DFT results

LiWO₂ (C2/c); r²SCAN+U; V/N 9.8 Å³/atom
MgReN₃ (Aem2); r²SCAN; ρ_calc 4.78 g/cc; E_coh 5.08 eV per atom